formula & space group & system & method & result \\
\hline
W$_2$S$_3$Te & P3m1 & - & PBE+D3(BJ) & atomic volume 19 Å³ per atom \\
CdZn$_3$O$_4$ & Cm & lattice parameters set to Zn$_3$GeO$_4$ values & rev-vdW-DF2 & near-Fermi-level density of states (DOS, window half-width ≈ 0.2 eV) 0.103 states/eV per atom \\